compound & case & theory & remark & Mo 3d5/2 core-level binding energy relative to EF (calibrated against one experimental peak) [eV] & ΔEB(Mo 3d5/2) relative to the substrate line [eV] \\
\hline
bare Mo(110) & surface Mo atom (bonded to 10 Mo, and to Co of the adsorbate; 0.1 Å above the adsorbate-free surface's top heavy atom; one of 3 alike) beside the adsorbed product of the step Co(C5H5)(CO)* → Co(C5H5)* + CO* (earlier: CoCp(CO)2 dissociates at its bond to CO), coverage 0.89 per nm² & PBEsol ΔSCF on r²SCAN+rVV10 geometries & its lab check passed, but had no case like this; the product may have lower forms & 227.82 & -0.08 \\